DFT results

| Formula | Space group | Method | Main EELS peak energy (TDDFT) [eV] |
|---|---|---|---|
| Sr4Ru3O12 | Pmn21 | time-dependent r2SCAN | 31.1 |
| Cu₂PbS₄Si | P3₂21 | time-dependent r2SCAN | 19.0 |
| Ba₃IrO₇ | P4/mbm | time-dependent r2SCAN | 27.7 |
| FeSiZr | Pnma | time-dependent r2SCAN | 19.4 |
| DyIr₂Si₂ | P4/nmm | time-dependent r2SCAN | 20.8 |
| zinc blende BP | - | time-dependent LDA | 23.1 |
| Tl2Mn3S6 | C2/m | time-dependent r2SCAN | 20.1 |
| Ag₆Cl₁₂Cs | R3̄ | time-dependent r2SCAN | 22.2 |